Computed values

Calculations on perovskite SrHfO3 with 2 Er for Hf and 1 O vacancy in 8 formula units (lowest arrangement found, stress-free, space group Pm, pseudocubic axes a ≤ b ≤ c, single domain at 0 K and fixed strain) with LDA (remark: not checked against measurements) yield an effective dielectric constant along the a axis over a ±1 MV/cm field range of 30.8, an induced polarization along the a axis at E = 1 MV/cm of 2.64 μC/cm2 and an ESD at 1 MV/cm along a of 1.32 J/cm³.

Calculations on the perovskite modification of PbTiO3 ((110) film at -2% biaxial strain, space group Pm, pseudocubic axes a ≤ b, single domain at 0 K and fixed strain) with LDA (remark: the same calculation in r2SCAN+rVV10 missed its lab check; the cell is polar, so this may be a frozen ferroelectric's response; one mode may be slightly unstable) yield a relative permittivity normal to the film between −1 and +1 MV/cm of 44.3, an out-of-plane induced polarization at 1 MV/cm (stiffer sense) of 3.54 μC/cm2 and an energy density ∫E dP on charging to 1 MV/cm in the stiffer of the two out-of-plane directions of 1.73 J/cm³.